Computed values

At the PBE level, trigonal Ta<sub>3</sub>Pb<sub>3</sub>Se<sub>4</sub>S<sub>2</sub> (space group P321, trigonal) shows a mixing enthalpy with respect to P-6m2 TaPbSe<sub>2</sub> and P-6m2 TaPbS<sub>2</sub> of 0.184 meV per atom.